First-principles data

* BeZn₂CdSeTe₃ in Pm: MACE-MPA-0 (machine-learned potential) shear modulus (Hill average) 21.16 GPa, Young's modulus (Hill average) 55.53 GPa, highest zone-centre vibration of the computed cell 467.9 cm⁻¹, energy of mixing from BeZn3SeTe3 and BeCd3SeTe3 in the Amm2 structure 13.86 meV/atom, Poisson's ratio (Hill average) 0.312, longitudinal speed of sound in a polycrystal 3.825 km/s